{"compound": "hexagonal Ti2GeN", "space_group": "P63/mmc", "method": "GGA-PBEsol", "mean atomic volume [Å^3/atom]": 12.5}